| Formula | System | Method | Remark | Result |
|---|---|---|---|---|
| interstitial Cl in the Ru(10$\bar{1}$0) subsurface | Cl areal density 1.4 nm⁻², energetically preferred site between 2.15 and 4.3 Å deep | rev-vdW-DF2 | metastable, as a structure with a displaced host atom lies over 1 eV lower | h_Cl above the clean-surface top atomic plane -3.35 Å; distance from the chlorine atom to its nearest ruthenium neighbor 2.10 Å; Bader effective charge of Cl -0.51 e |
| Cl absorbed interstitially just beneath the CoAl(110) surface with Al/Co termination | Cl areal density 1.5 nm⁻², energetically preferred site between 2.15 and 4.3 Å deep | rev-vdW-DF2 | magnetic, but relaxed without spin | h_Cl above the clean-surface top atomic plane -3.00 Å; distance from the chlorine atom to its nearest cobalt neighbor 2.01 Å; distance from the chlorine atom to its nearest aluminum neighbor 2.15 Å; Bader effective charge of Cl -1.19 e |